DFT results

VWMoSe6 (P3m1) (cell parameters taken from NbWMoSe6) was studied in PBEsol+SOC, where its net spin moment equals 0.1 μB/atom.

Within PBEsol, Fe3Ni (P2/m) (ε = +2% along [100], all other strain components zero) is found to have a net spin moment of 2.1 μB/atom.

Within rev-vdW-DF2, BaFe2Sb4O14 (C2/c) is found to have a net spin moment of 0.4 μB/atom.

Within r2SCAN, ScHf2Fe9 (R-3m) (uniaxial strain ε = -4.5% along [0001]) is found to have a net spin moment of 1.5 μB/atom.